DFT results

Formula, Symmetry, Theory, Result
Rb2PbCrCl6, P-1, r2SCAN+rVV10, highest magnetic moment on any atom 3.38 μB; magnetisation μ0M 0.00 T; ferromagnetic stabilization energy relative to the lowest competing magnetic order -6 meV per magnetic atom
K2UReO6, Fm-3m, r2SCAN+U, magnetic moment 0.30 μB per atom
LiBeBN2, Cccm, DFT (r2SCAN), formation energy -1.08 eV per atom
NaCrVF6, R3, DFT (r2SCAN), calculated minimum direct band gap 1.62 eV
GdPt8Sn, Amm2, DFT (r2SCAN), compression modulus 209 GPa
TaOF3, P-4, hybrid DFT (HSE06), calculated minimum direct band gap 6.28 eV
BiIrF6, R-3m, DFT (r2SCAN), formation energy -1.96 eV per atom
RbNaO, P4/nmm, "r2SCAN, harmonic", "r2SCAN wavenumber of the lowest Γ-point optical phonon (negative when imaginary) 83 cm⁻¹; r2SCAN maximum zone-center phonon frequency without the nonanalytic correction 308 cm⁻¹; softest cell-doubling zone-boundary phonon in r2SCAN (imaginary frequencies given as negative) 28 cm⁻¹; phonon ω_min (r2SCAN, negative if imaginary, else 0) 0 cm⁻¹; maximum phonon frequency (r2SCAN) 401 cm⁻¹; mean phonon wavenumber at the r²SCAN level 183 cm⁻¹"
AuICl, Ibam, r2SCAN+rVV10, formation energy -0.22 eV per atom
(H3O)MgAlF6, Ima2, r2SCAN+rVV10, average volume per atom 10.2 Å^3/atom
MgZrS2, P3m1, DFT (r2SCAN), crystallographic density Dx 4.23 g/cc; E_hull (compound itself excluded from the hull) 42 meV/atom; cohesive energy Ec 5.05 eV per atom; DOS at EF 0.04 per eV per atom
NaLiFe2S4, P2_1, DFT (r2SCAN), formation energy -0.92 eV per atom